Simulation summary

At the RPBE//r2SCAN+rVV10 level, the removal of one surface atom as SrCl2(g) on SrO-terminated tetragonal SrTiO$_{3}$ (001), originally clean, after adsorbing 5.0 HCl per square nanometre (1.21 nm² surface cell) (remark: not checked against measurements; a rebuilt layer, which a real surface needn't reach; an upper bound) shows a removal energy at the easiest site found, with any ligands taken from the surface of 2.56 eV.
At the PBEsol on r2SCAN geometries level, Pt diffusion by exchange with a vacancy in MoC (molybdenum monocarbide) [No. 187] (substitutional on the C site, paired with V_C) (remark: the same calculation in r2SCAN missed its lab check; an upper bound) shows an activation energy of diffusion at a fixed vacancy concentration of 2.12 eV.
According to r2SCAN+rVV10, the reaction H2O(g) + C2H5* → OH* + C2H6(g) (exchange with a surface group; the molecule's H atom bonds to the surface group's C atom, and the rest of the molecule stays on the surface) at a surface Al atom on otherwise H-covered AlN(0001) (H on three top atoms in four, a neighbouring Al bears H, 1.00 nm² cell) (remark: the surface rearranged as it relaxed) has a Δμ$_{z}$ per cell at the TS relative to the surface before reaction (z along the outward normal) of 0.25 e Å and a change in outward dipole moment per cell from the pre-reaction to the post-reaction surface (any gaseous product removed) of -0.08 e Å.
At the ωB97M-V//ωB97X-D3(BJ) level, the product complex of the gas-phase ligand exchange Nb((CH3)3CN)(N(CH3)2)3 + SiH(CH3)3 → NbH((CH3)3CN)(N(CH3)2)2 + Si(CH3)3(N(CH3)2) (spin multiplicity 1) (remark: not checked against measurements) shows a H$_{rel}$ (298 K, separated reactants as zero) of -10.8 kJ mol⁻¹.